DFT results

Formula & Space group & System & Method & Remark & Surface energy σ [J/m2] \\
\hline
Pb6SSe5 & C2/m & (010) surface, t_film = 13.1 Å & GGA-PBE & - & 0.27 \\
tungsten monophosphide & I41md & (110) surface, t_film = 3.4 Å & GGA-PBE & - & 2.00 \\
SrRu2As2 & I4/mmm & (100) surface, 4.2 Å film & GGA-PBE & doubtful: it includes the strain energy of another functional's geometry & 1.35 \\
pyrite-type copper diselenide & - & (001) surface, t_film = 12.1 Å & r²SCAN & doubtful: it includes the strain energy of another functional's geometry & 0.17 \\